[rev-vdW-DF2] tungsten sulfoselenide (Imm2): energy relative to the C2/m ordering with 65% unlike pairs = -0.091 meV/atom